Crystal  Space group  Case  Functional  Result
hexagonal Mg$_6$ZnIn$_2$  P$\bar{6}$2m  point defect Cd$_{Mg}$ (12-fold site), 1 in 18  PBEsol  DOS near E$_F$ (about ±0.4 eV) 0.391 states/eV per atom
tetragonal Sc$_5$SbTe$_4$  I4/m  -  PBEsol  DOS near E$_F$ (about ±0.4 eV) 0.666 states/eV per atom
monoclinic MgNi$_2$O$_4$  C2/m  point defect F$_{i}^{×}$, 28-atom cell  LDA  DOS near E$_F$ (about ±0.4 eV) 0.452 states/eV per atom; spin polarization ratio near the Fermi energy 17.40 %; net spin magnetisation per cell 6.245 μB; largest local spin magnetic moment μ$_{spin}$ 0.725 μB
WMo2VSe8  Pmm2  neutral W-on-Se antisite (next to 2 Mo and 1 V), 24-atom cell  HSE06  DOS near E$_F$ (about ±0.4 eV) 0.020 states/eV per atom
monoclinic Y$_4$CuSeS$_2$  P2/m  point defect P$_{Se}$, 1 in 4  HSE06  DOS near E$_F$ (about ±0.4 eV) 0.434 states/eV per atom
cubic Ti$_6$PtIn  Pm$\bar{3}$  point defect In$_{Ti}^{×}$, 32-atom cell  BEEF-vdW  DOS near E$_F$ (about ±0.4 eV) 1.233 states/eV per atom
HfTi4C2N3  R3m  Sn substituting for Ti (site 3 of 4), 1 in 16  PBEsol  DOS near E$_F$ (about ±0.4 eV) 0.327 states/eV per atom
tetragonal Nb$_3$Pd$_2$  I4/mmm  point defect B$_{i}^{×}$, 25-atom cell  optB88-vdW  DOS near E$_F$ (about ±0.4 eV) 0.730 states/eV per atom
Y3Sc3IrTe2  P31m  -  MS0  DOS near E$_F$ (about ±0.4 eV) 0.914 states/eV per atom
TaMo7  R-3m  W substituting for Mo (site 2 of 4), 1 in 28  r²SCAN  DOS near E$_F$ (about ±0.4 eV) 0.487 states/eV per atom
GeTiTe$_3$  -  point defect Te$_{Ti}^{×}$ in a sheet, 30-atom cell  PBEsol  DOS near E$_F$ (about ±0.4 eV) 0.558 states/eV per atom; spin polarization ratio near the Fermi energy 11.74 %; net spin magnetisation per cell 1.384 μB; largest local spin magnetic moment μ$_{spin}$ 0.354 μB
tetragonal ScRu$_2$Ge$_2$  I4/mmm  point defect Ga$_{Ge}$, 25% Ga  vdW-DF-cx  DOS near E$_F$ (about ±0.4 eV) 0.655 states/eV per atom